La4RhPd in P4/mcc was studied in TM (remark: doubtful: it includes the strain energy of another functional's geometry), where its E_form equals -0.41 eV/atom.
Within MACE-MPA-0 (machine-learned potential), a tetragonal W2Ca3N6(101) slab in No. 139 (film thickness 11.4 Å) is found to have a γ_surf of 1.01 J/m².
monoclinic La8SiGe7 in No. 8 was studied in HSE, where its calculated band gap Eg equals 0.00 eV.
Within GGA-PBEsol, a trigonal Bi2Y3S(11-20) slab in No. 164 (film thickness 8.4 Å) is found to have a calculated band gap Eg of 0.00 eV.
Within r²SCAN, neutral V_Au in cubic InAu2Gd in No. 225 (relative to the pure elements, supercell of 32 atoms) (remark: doubtful: it includes the strain energy of another functional's geometry) is found to have an E_form of 0.74 eV.
Within MACE-MPA-0 (machine-learned potential), an orthorhombic Sc2YLaO6(010) slab in No. 31 (film thickness 11.5 Å) is found to have a γ_surf of 1.09 J/m².
Within vdW-DF3-opt2, orthorhombic Bi2GaZr3Ta2Hf in No. 38 (remark: doubtful: it includes the strain energy of another functional's geometry) is found to have an E_form of -0.24 eV/atom.
The (110) surface of Hf4ZrC5 in I4/m (10.3 Å film) was studied in HSE (remark: doubtful: it includes the strain energy of another functional's geometry), where its γ_surf equals 2.84 J/m².
Within r²SCAN, a trigonal WHfN(11-20) slab in No. 156 (film thickness 7.8 Å) is found to have a γ_surf of 2.46 J/m².
A (010)-cut slab of Fe2P2O7 (film thickness ~12 Å) was studied in GGA-PBEsol, where its net magnetic moment μ equals 0.73 μ_B/atom.
rhombohedral CdAt2 in No. 166 was studied in PET-MAD-S 1.6+D3(BJ) (machine-learned potential), where its elastic modulus C44 equals 8.78 GPa and its Voigt-Reuss-Hill Poisson ratio ν_VRH equals 0.284.
triclinic MoW3V3 in No. 2 was studied in GGA-PBEsol, where its near-Fermi-level density of states (DOS, window half-width ≈ 0.4 eV) equals 0.710 states/eV per atom, its Hill-averaged shear modulus GH equals 96.22 GPa, its modulus of elasticity (Hill average) equals 257.3 GPa, its Voigt-Reuss-Hill Poisson ratio ν_VRH equals 0.337, its longitudinal wave speed cL in a polycrystal equals 5.458 km s⁻¹ and its vt (polycrystal) equals 2.707 km s⁻¹.
Within HISS, a monoclinic AlAg2La8(010) slab in No. 12 (film thickness 7.7 Å) (remark: doubtful: the cells may differ in a second way, such as a distortion that only some of them made, so their differences needn't come from the stated change) is found to have a near-Fermi-level density of states (DOS, window half-width ≈ 0.2 eV) of 1.004 states/eV per atom.
Within HSE, triclinic Pd2LaMg10 in No. 2 is found to have a near-Fermi-level density of states (DOS, window half-width ≈ 0.4 eV) of 0.434 states/eV per atom.
Mn_Si (6-fold site) in benitoite-type BaSi4O9 (sublattice concentration 1/8) was studied in GW (G₀W₀@HSE06), where its calculated largest Eg near the Fermi energy equals 5.880 eV and its calculated highest occupied to lowest unoccupied eigenvalue gap equals 5.880 eV.
A neutral O interstitial in NaN3 in R-3m (32-atom cell) was studied in GGA-PBEsol, where its net magnetic moment of the simulation cell (spin only) equals 2 μB and its largest on-site spin moment equals 0.505 μB.